* orthorhombic Ga1 Mg6 Sn2 (space group Immm): DFT-r2SCAN 4s orbital population per Ga atom (occupied states) 1.6, centroid of the occupied Ga 4s PDOS (EF = 0) -6.29 eV, 4p orbital population per Ga atom (occupied states) 4.0, centroid of the occupied Ga 4p PDOS (EF = 0) -1.70 eV, 5s orbital population per Sn atom (occupied states) 1.7, centroid of the occupied Sn 5s PDOS (EF = 0) -7.48 eV
* orthorhombic In1 Sb1 Se5 Sn2 (space group Cmc21): r²SCAN+rVV10 shifted to the HSE06 gap calculated blueshift of the absorption onset from the bandgap 0.19 eV, direct absorption onset at α = 10 μm⁻¹ 1.79 eV, direct-transition absorption coefficient α(589 nm) 36 per μm, theoretical maximum power conversion efficiency of a 0.5 μm thick solar cell from direct absorption 27.3 %
* cubic Co1 In2 O4 (space group Fd-3m): r²SCAN+U mean atomic volume 12.8 Å³/atom
* tetragonal Ba2 Bi5 Pt1 (space group I4mm): r²SCAN+rVV10 L* (CIELAB colour) 79, redness (a*) -2, CIELAB b* 5, chroma C* 6
* monoclinic Ba1 Cu1 O5 Ru1 (space group C2/c): r²SCAN+U principal EFG component Vzz at the Ba site 13.2 ×10²¹ V/m², asymmetry parameter η of the Ba EFG tensor 0.18, Ba NQCC (absolute value) 75.5 MHz, highest ν_NQR(Ba) 37.9 MHz, principal EFG component Vzz at the Cu site -15.1 ×10²¹ V/m², asymmetry parameter η of the Cu EFG tensor 0.08
* cubic Ga1 Mg1 Rh1 Ti1 (space group F-43m): DFT-r2SCAN ΔE(VB1–VB2) 0.00 eV
* monoclinic Ca2 Li3 O6 Ta1 (space group C2/m): r²SCAN with spin–orbit coupling valence-band spin splitting Δv 0.00 meV, k-linear spin-splitting coefficient of the valence band 0.00 eV Å, magnitude of the conduction-band spin splitting 0.00 meV, linear spin-splitting coefficient of the conduction band 0.00 eV Å
* monoclinic ordered HfGe0.5Si0.5 (space group P21/m): DFT-r2SCAN intensity reflection coefficient at 450 nm 44 %, intensity reflection coefficient at 550 nm 49 %, intensity reflection coefficient at 633 nm 53 %, intensity reflection coefficient at 650 nm 53 %
* stannite-type Cu2FeSnSe4: DFT-HSE06 calculated band gap Eg 1.03 eV; vs expt.: Cu2FeSnSe4 (stannite, I-42m): optical gap 1.05 eV (approximate, film grown at 350 C, UV-visible spectrophotometry)
* orthorhombic Ir1 Mn1 Ni14 (space group Amm2): DFT-r2SCAN total magnetic moment per atom 0.88 μ_B/atom
* rhombohedral Ca1 Rh4 Zr3 (space group R-3m): DFT-r2SCAN unscreened plasma frequency 4.45 eV, RMS Fermi velocity 4.72 ×10⁵ m/s, figure of merit ρ0λ 12.2 ×10⁻¹⁶ Ω m², lowest plasma frequency ωp 4.05 eV, maximum plasma frequency 4.64 eV, ρ0λ along the best axis 11.4 ×10⁻¹⁶ Ω m²
* tetragonal Ir3 Mg2 Pd1 Sn4 (space group P-4m2): DFT-r2SCAN 5p orbital population per Sn atom (occupied states) 2.8, centroid of the occupied Sn 5p PDOS (EF = 0) -4.04 eV
* orthorhombic Cu3 Ni1 Sr1 (space group Cmcm): DFT-r2SCAN L* (CIELAB colour) 81, redness (a*) 0.00, CIELAB b* 7, chroma C* 7
* α-Al2S3: DFT-r2SCAN in-plane (ab) electron effective mass 0.63 m_e, effective mass of electrons along the crystallographic c axis 0.66 m_e
* monoclinic As1 Bi3 Ca6 (space group P21/c): r²SCAN+rVV10 shifted to the HSE06 gap calculated blueshift of the absorption onset from the bandgap 0.24 eV, direct absorption onset at α = 10 μm⁻¹ 1.79 eV, direct-transition absorption coefficient α(589 nm) 23 per μm, theoretical maximum power conversion efficiency of a 0.5 μm thick solar cell from direct absorption 26.0 %
* Na2CaHfSe4 (space group P2/m): DFT-r2SCAN energy above the convex hull 31 meV atom⁻¹, crystal binding energy relative to isolated atoms 4.29 eV/atom, D_calc 4.93 g cm⁻³, formation energy with SOC -1.700 eV/atom